{"formula": "Pb2CdSe3", "sg": "P-3m1", "xc": "hybrid DFT (HSE06)", "calculated smallest direct gap [eV]": 1.016}